Simulation summary

| crystal | space group | theory | remark | onset of direct absorption at 1 per μm [eV] | calculated onset above band gap [eV] | onset of direct absorption at 10 per μm [eV] | direct absorption at 589 nm [per μm] | efficiency of an ideal solar cell 0.5 μm thick by direct absorption [%] |
|---|---|---|---|---|---|---|---|---|
| Pb4HgF10 | R-3m | r2SCAN shifted to the HSE06 gap | - | 4.06 | 0.31 | 5.10 | 0.00 | 0.0 |
| CaInBr3 | Cmcm | r2SCAN+rVV10 shifted to the HSE06 gap | - | 4.06 | 0.31 | 4.53 | 0.00 | 0.0 |
| Ca4Se3S | P2/c | r2SCAN+rVV10 shifted to the HSE06 gap | - | 3.92 | 0.90 | 4.03 | 0.00 | 0.1 |
| BaCr2(P2O7)2 | P-1 | r2SCAN+U shifted to the HSE06 gap | - | 5.21 | 0.04 | 6.54 | 0.00 | 0.0 |
| Li4PdZrO6 | C2 | r2SCAN shifted to the HSE06 gap | - | 3.78 | 0.24 | 3.93 | 0.00 | 0.3 |
| Ho(CH3ON)2(HCO2)3 | C2 | r2SCAN shifted to the HSE06 gap | 4f levels left out | 6.49 | 0.07 | 6.78 | 0.00 | 0.0 |
| monoclinic CuF2 | P2_1/c | r2SCAN shifted to the HSE06 gap | - | 4.88 | 0.18 | 4.90 | 0.00 | 0.0 |
| CaErO(BO3) | Pnma | r2SCAN shifted to the HSE06 gap | 4f levels left out | 6.34 | 0.26 | 7.81 | 0.00 | 0.0 |
| Na2SrPbCl6 | R3 | r2SCAN shifted to the HSE06 gap + spin-orbit coupling | - | 4.61 | 0.00 | 4.63 | 0.00 | 0.0 |
| K2Pb3Br8 | C2/m | r2SCAN shifted to the HSE06 gap + spin-orbit coupling | - | 3.48 | 0.14 | 3.74 | 0.00 | 1.3 |
| K2TbTmS4 | P2/m | r2SCAN+rVV10 shifted to the HSE06 gap | 4f levels left out | 3.90 | 0.69 | 4.01 | 0.00 | 0.2 |
| NaNpVCl6 | P-31c | r2SCAN+U+rVV10 shifted to the HSE06 gap | - | 4.45 | 0.67 | 4.97 | 0.00 | 0.0 |